PET-OMAD-S (machine-learned potential) run on LiPd in P-6m2, +3% isotropic strain within the (10-10) plane finished: lowest ω_opt(Γ) (< 0 if imaginary) = 132.0 cm-1
DFT (PBE) run on PtPd2NiSi4 in Pm (remark: doubtful: it includes the strain energy of another functional's geometry) finished: heat of formation = -0.50 eV per atom
HSE06 hybrid DFT run on V4GaTe8 in F-43m finished: max. atomic spin moment ms = 2.107 μB
DFT (PBE) run on alpha-quartz silicon(IV) oxide in P3121, -2% isotropic strain within the (0001) plane finished: ε⊥ (normal to the (0001) plane) = 0.386 %
DFT (PBEsol) run on HfSnS4, sheet finished: E_vac − E_CBM = 6.26 eV
PET-OMat-S (machine-learned potential) run on TiMnO4 in Cmmm (remark: without LO-TO splitting) finished: ω_max(Γ) = 740 cm-1
PBE+U run on LiNi3F7 in C2/c finished: max. atomic spin moment ms = 1.840 μB
AM05 run on bcc elemental magnesium (remark: doubtful) finished: mean Fermi velocity ⟨vF⟩ = 11.32 10⁵ m/s
DFT-LDA run on ordered Sn0.4Si0.6 in R-3m finished: average DOS within approximately ±0.2 eV of the Fermi level = 0.102 states/eV per atom
SCAN run on GeCuPF in P4/mmm finished: average DOS within approximately ±0.2 eV of the Fermi level = 0.148 states/eV per atom
DFT (PBEsol) run on ordered Mg0.5Zn0.5 in R-3m finished: calculated electronic band gap = 0.00 eV [expt.: Mg0.5Zn0.5 (oP4 (AuCd type), Pmma): band gap = 0 eV (a metal, no gap)]
rigid-ion Morse (force field) run on ordered Zn2Sn0.5Si0.5O4 in F-43m finished: cell volume per atom = 10.5 Å3/atom
MEAM (force field) run on MnFe2Ni3 in C2/m, -2% [100] uniaxial strain finished: cell volume per atom = 11.4 Å3/atom
HSE06@PBE run on NaH6TeO6F in R3, uniaxial [0001] strain of -2.4%, laterally clamped finished: calculated electronic band gap = 5.54 eV
r2SCAN meta-GGA run on TiTaNb2N4 in P3m1 (remark: doubtful: it includes the strain energy of another functional's geometry) finished: heat of formation = -1.43 eV per atom
SevenNet-l3i5 (machine-learned potential) run on CaPbSn2O6 in Pmm2 (remark: without LO-TO splitting) finished: ω_max(Γ) = 711 cm-1